Simulation summary

At the HSE06 at r²SCAN's lattice level, a vacancy of O next to interstitial H in cubic Y2O3 in Ia-3 (charge -1, C1 symmetry) shows a mean distance from H to 4 Y neighbours (for the defect's H) of 2.301 Å.